Computed values

Calculations on HfTiPd₄ (space group C2/m) with r²SCAN yield an elastic stiffness C11 of 295 GPa, an elastic stiffness C12 of 137 GPa, an elastic stiffness C13 of 96.0 GPa, an elastic stiffness C22 of 253 GPa, an elastic stiffness C23 of 134 GPa and an elastic stiffness C33 of 294 GPa. Calculations on Zn₂VO₃(PO₄) (space group Cm) with r²SCAN yield an elastic stiffness C46 of -17.7 GPa. Calculations on TlCu₂IBr₂ (space group P2₁/m) with r2SCAN+rVV10 yield an elastic stiffness C11 of 29.1 GPa, an elastic stiffness C12 of 19.7 GPa, an elastic stiffness C13 of 14.4 GPa, an elastic stiffness C22 of 39.1 GPa, an elastic stiffness C23 of 17.3 GPa and an elastic stiffness C33 of 26.6 GPa. Calculations on CuPdSbS₃ (space group P2₁2₁2₁) with r²SCAN yield an elastic stiffness C11 of 58.1 GPa, an elastic stiffness C12 of 42.4 GPa, an elastic stiffness C13 of 41.4 GPa, an elastic stiffness C22 of 99.5 GPa, an elastic stiffness C23 of 45.2 GPa and an elastic stiffness C33 of 97.4 GPa. Calculations on IrPtGe₆S₂ (space group P1̄) with r²SCAN yield an elastic stiffness C11 of 180 GPa, an elastic stiffness C12 of 84.4 GPa, an elastic stiffness C13 of 42.7 GPa, an elastic stiffness C22 of 166 GPa, an elastic stiffness C23 of 64.6 GPa and an elastic stiffness C33 of 204 GPa. Calculations on Hf2TaC3 (space group Pnma) with r²SCAN yield an elastic stiffness C11 of 562 GPa, an elastic stiffness C12 of 118 GPa, an elastic stiffness C13 of 152 GPa, an elastic stiffness C22 of 598 GPa, an elastic stiffness C23 of 118 GPa and an elastic stiffness C33 of 564 GPa. With r2SCAN+rVV10, we obtain for C₁₂H₈CaN₂O₆ (space group P2₁/c) an elastic stiffness C11 of 24.3 GPa, an elastic stiffness C12 of 18.4 GPa, an elastic stiffness C13 of 20.4 GPa, an elastic stiffness C22 of 65.3 GPa, an elastic stiffness C23 of 31.5 GPa and an elastic stiffness C33 of 40.3 GPa. With r²SCAN, we obtain for VNiRh₂ (space group R3̄m) an elastic stiffness C11 of 429 GPa, an elastic stiffness C12 of 156 GPa, an elastic stiffness C13 of 130 GPa, an elastic stiffness C33 of 428 GPa, an elastic stiffness C44 of 101 GPa and an elastic stiffness C14 of -9.0 GPa. With r²SCAN, we obtain for La₂Mg₄RhAg (space group Amm2) an elastic stiffness C44 of 20.4 GPa, an elastic stiffness C55 of 28.9 GPa and an elastic stiffness C66 of 42.1 GPa. With r²SCAN, we obtain for VFePd₆ (space group P4/mmm) an elastic stiffness C11 of 251 GPa, an elastic stiffness C12 of 157 GPa, an elastic stiffness C13 of 155 GPa, an elastic stiffness C33 of 243 GPa, an elastic stiffness C44 of 110 GPa and an elastic stiffness C66 of 112 GPa. Calculations on CaNiRuGe₂ (space group I4̄m2) with r²SCAN yield an elastic stiffness C11 of 196 GPa, an elastic stiffness C12 of 77.2 GPa, an elastic stiffness C13 of 68.4 GPa, an elastic stiffness C33 of 153 GPa, an elastic stiffness C44 of 63.6 GPa and an elastic stiffness C66 of 84.0 GPa. Calculations on Sr₄VMoO₈ (space group C2/m) with r2SCAN+U yield an elastic stiffness C11 of 230 GPa, an elastic stiffness C12 of 78.4 GPa, an elastic stiffness C13 of 94.2 GPa, an elastic stiffness C22 of 249 GPa, an elastic stiffness C23 of 77.6 GPa and an elastic stiffness C33 of 230 GPa. Calculations on CoPtSe4 (space group C2/m) with r2SCAN+rVV10 yield an elastic stiffness C11 of 76.2 GPa, an elastic stiffness C12 of 48.9 GPa, an elastic stiffness C13 of 48.1 GPa, an elastic stiffness C22 of 172 GPa, an elastic stiffness C23 of 49.0 GPa and an elastic stiffness C33 of 142 GPa. Calculations on C₈H₂₄Cl₂N₄ (space group P2₁/c) with r2SCAN+rVV10 yield an elastic stiffness C11 of 14.5 GPa, an elastic stiffness C12 of 5.8 GPa, an elastic stiffness C13 of 14.5 GPa, an elastic stiffness C22 of 25.6 GPa, an elastic stiffness C23 of 8.4 GPa and an elastic stiffness C33 of 24.2 GPa. Calculations on W₂B (ditungsten boride) (space group I4/mcm) with r²SCAN yield an elastic stiffness C11 of 579 GPa, an elastic stiffness C12 of 219 GPa, an elastic stiffness C13 of 247 GPa, an elastic stiffness C33 of 555 GPa, an elastic stiffness C44 of 160 GPa and an elastic stiffness C66 of 191 GPa. Calculations on Cs(NH₃)NH₂ (space group Pnma) with r²SCAN yield an elastic stiffness C44 of 6.6 GPa, an elastic stiffness C55 of 7.3 GPa and an elastic stiffness C66 of 3.9 GPa.